DFT results

reaction Co(iPr-amd)2* → Co(iPr-amd)* + iPr-amd* on Si-terminated CoSi2(111) precovered with 4.0 I per nm², 1.49 nm² cell, iPr-amd: N,N'-diisopropylacetamidinate
functional: rev-vdW-DF2
remark: a lower path may have been missed
r(Co···N) of the scissile bond in the transition structure: 2.44 Å
rigid-slab imaginary frequency at the first-order saddle point, given as a positive number: 93 1/cm
net Bader charge of the adsorbate at the transition state: -0.47 e
zero-point energy contribution to the forward activation barrier: -0.02 eV